DFT results

Within hybrid DFT (HSE06), Mn8Ge (I4/mmm) is found to have a calculated band gap of 0.00 eV.
Within revM11, BeHgPbSe4 (I-4) is found to have a calculated band gap of 4.81 eV.
Cd4Pd6SnPb (C2/m) was studied in SOGGA11, where its calculated band gap equals 0.00 eV.
Within hybrid DFT (HSE06), rubidium magnesium manganese fluoride (Rb$_{2}$MgMnF$_{6}$) (No. 225) (spins ferromagnetic) is found to have a calculated band gap of 5.94 eV.
potassium sodium copper sulfide (KNaCu$_{2}$S$_{2}$) (No. 8) (Cm order with 64% unlike pairs) was studied in hybrid DFT (HSE06), where its calculated band gap equals 1.41 eV.
Within mBJ, PbTl$_{2}$MoWO$_{8}$ (No. 160) is found to have a calculated band gap of 4.10 eV.
TaMoCo$_{8}$Al$_{2}$ intermetallic (No. 156) was studied in hybrid DFT (HSE06), where its calculated band gap equals 0.00 eV.
Within OFR2, TiNi$_{6}$Zn intermetallic (No. 187) is found to have a calculated band gap of 0.00 eV.
Within GW (G0W0@r2SCAN), ZnSnAsP (No. 24) (+1.2% uniaxial strain along [100]) is found to have a calculated band gap of 1.09 eV.
C$_{6}$N$_{6}$S$_{3}$ (No. 4) (at 2 GPa) was studied in HSE06+D3, where its calculated band gap equals 1.94 eV.
Within hybrid DFT (HSE06), In$_{2}$S$_{2}$Te (No. 71) is found to have a calculated band gap of 0.00 eV.
Within r2SCAN+SOC, FeSe2 (C2/m) is found to have a calculated band gap of 0.33 eV. As measured, FeSe2 (Pnnm) has a band gap of 0.9 eV.